We ran DFT-r2SCAN on ordered Na₀.₅Li₀.₅Cl (space group P4/mmm) (remark: doubtful: the cell and its end members may not have kept one structure) and found that its mixing enthalpy with respect to Fm3̄m NaCl and Fm3̄m LiCl is 34.91 meV per atom.

When Na3LiCl4 (space group Pm-3m) is calculated with DFT-PBE (remark: doubtful: the cell and its end members may not have kept one structure), the mixing enthalpy with respect to Fm3̄m NaCl and Fm3̄m LiCl is 25.86 meV per atom.